Simulation summary

crystal  system  method  remark  no. of unpaired electrons for defect charge +6  no. of unpaired electrons for defect charge +5  no. of unpaired electrons for defect charge +4  no. of unpaired electrons for defect charge +2
tetragonal O2Zr  tungsten at an interstitial site  r²SCAN  the spin is unsure; a lower state may be missing  0.0  1  0.0  0.0